DFT results

crystal, system, theory, remark, result
a-InGaZnO4 model prepared by cooling at 3 K/ps, "Ga atom (bonded to 4 O; 2.80 Å from the defect) at interstitial H (charge -1; as H on metal; nearest metals Zn at 1.6 Å, Zn at 1.8 Å, Ga at 2.8 Å, Ga at 3.0 Å and In at 3.1 Å)", HSE06 on r2SCAN geometries, such values missed their lab check; a learned potential made the glass; usually not the lowest form at this charge, ⁷¹Ga quadrupolar coupling constant C_Q 27.8 MHz
amorphous Ga2O3 (a-Ga2O3), "Ga atom (bonded to 5 O; 3.35 Å from the defect) at an O vacancy holding one H (charge +1; as H on metal; the missing O was bonded to 3 Ga; nearest metals Ga at 1.7 Å, Ga at 2.0 Å, Ga at 2.0 Å, Ga at 2.9 Å and Ga at 3.1 Å)", r2SCAN, such values missed their lab check; a learned potential made the glass, ⁷¹Ga quadrupolar coupling constant C_Q 21.1 MHz; ηQ 0.45
amorphous oxide with a metal composition of In:Ga:Zn = 3:1:1, "Ga atom (bonded to 4 O; 3.86 Å from the defect) at an O vacancy (charge +2; the missing O was bonded to 2 In and 1 Ga; nearest metals Ga at 1.9 Å, In at 2.2 Å, In at 2.2 Å, In at 3.4 Å and In at 3.8 Å)", LAK on r2SCAN geometries, such values missed their lab check; a learned potential made the glass; includes a lasting rearrangement of the glass, ⁷¹Ga quadrupolar coupling constant C_Q 19.0 MHz
amorphous In-Ga-Zn oxide (In:Ga:Zn = 3:2:1), "Ga atom (bonded to 4 O; 3.35 Å from the defect) at an O vacancy (charge +2; the missing O was bonded to 2 In and 1 Ga; nearest metals In at 2.0 Å, In at 2.4 Å, Ga at 2.6 Å, Ga at 3.0 Å and Ga at 3.4 Å)", r2SCAN, such values missed their lab check; a learned potential made the glass, ⁷¹Ga quadrupolar coupling constant C_Q -11.3 MHz; ηQ 0.49
amorphous oxide with a metal composition of In:Ga:Zn = 2:2:1, "Ga atom (bonded to 4 O; 2.87 Å from the defect) at interstitial H (charge +1; as a hydroxyl; nearest metals Ga at 2.4 Å, In at 2.5 Å, Zn at 2.8 Å, Ga at 2.9 Å and In at 3.4 Å)", HSE06 on r2SCAN geometries, such values missed their lab check; a learned potential made the glass, ⁷¹Ga quadrupolar coupling constant C_Q 22.4 MHz
amorphous ternary oxide containing indium and gallium in a mole ratio of 1 to 2, "Ga atom (bonded to 5 O at 1.90 to 2.00 Å), defect-free, melt-quenched sample 2", r2SCAN, "such values missed their lab check; a learned potential made the glass; the sign means little, as η is near 1", ⁷¹Ga quadrupolar coupling constant C_Q -16.0 MHz; ηQ 0.97
amorphous oxide with a metal composition of In:Ga:Zn = 4:2:3, "Ga atom (bonded to 4 O; to 5 O without the defect; 2.31 Å from the defect) at an O vacancy (charge +2; the missing O was bonded to 2 In, 1 Ga and 1 Zn; nearest metals Zn at 2.0 Å, In at 2.2 Å, Ga at 2.3 Å, In at 2.6 Å and Zn at 3.1 Å)", HSE06 on r2SCAN geometries, such values missed their lab check; a learned potential made the glass, ⁷¹Ga quadrupolar coupling constant C_Q -13.9 MHz
amorphous ternary oxide containing gallium and zinc in a mole ratio of 2 to 1, "Ga atom (bonded to 5 O; 2.89 Å from the defect) at interstitial H (charge -1; as H on metal; nearest metals Ga at 1.6 Å, Ga at 2.1 Å, Ga at 2.9 Å, Zn at 3.1 Å and Zn at 3.2 Å)", r2SCAN, such values missed their lab check; a learned potential made the glass; usually not the lowest form at this charge; includes a lasting rearrangement of the glass, ⁷¹Ga quadrupolar coupling constant C_Q -23.8 MHz; ηQ 0.04
amorphous In-Ga-Zn oxide (In:Ga:Zn = 5:1:3), "Ga atom (bonded to 4 O; 3.62 Å from the defect) at an O vacancy holding one H (charge +1; as H on metal; the missing O was bonded to 2 In, 1 Ga and 1 Zn; nearest metals Ga at 2.0 Å, In at 2.3 Å, In at 2.5 Å, Zn at 2.5 Å and In at 3.4 Å)", r2SCAN, such values missed their lab check; a learned potential made the glass, ⁷¹Ga quadrupolar coupling constant C_Q 13.0 MHz; ηQ 0.74
amorphous In-Ga-Zn oxide (In:Ga:Zn = 1:2:1), "Ga atom (neighbours O at 1.79, 1.80, 1.85 and 1.89 Å; nearest metal Ga at 2.90 Å; 2.4 Å from the defect) at interstitial H (charge +1; as a hydroxyl; nearest metals Ga at 2.4 Å, In at 2.6 Å, In at 2.7 Å, In at 2.9 Å and In at 3.0 Å)", HSE06 on r2SCAN geometries, such values missed their lab check; a learned potential made the glass, ⁷¹Ga quadrupolar coupling constant C_Q 19.9 MHz; ηQ 0.35
amorphous ternary oxide containing gallium and zinc in a mole ratio of 1 to 2, "Ga atom (bonded to 4 O; 3.45 Å from the defect) at interstitial H (charge -1; as H on metal; nearest metals Ga at 1.6 Å, Zn at 1.8 Å, Zn at 2.8 Å, Ga at 2.9 Å and Ga at 2.9 Å)", LAK on r2SCAN geometries, "such values missed their lab check; a learned potential made the glass; usually not the lowest form at this charge; the sign means little, as η is near 1", ⁷¹Ga quadrupolar coupling constant C_Q 6.8 MHz
amorphous ternary oxide containing indium and gallium in a mole ratio of 1 to 5, "Ga atom (bonded to 5 O; to 6 O without the defect; 2.33 Å from the defect) at an O vacancy holding one H (charge +1; as H on metal; the missing O was bonded to 1 In and 2 Ga; nearest metals Ga at 1.8 Å, In at 2.2 Å, Ga at 2.3 Å, Ga at 3.4 Å and Ga at 3.7 Å)", LAK on r2SCAN geometries, such values missed their lab check; a learned potential made the glass, ⁷¹Ga quadrupolar coupling constant C_Q 23.7 MHz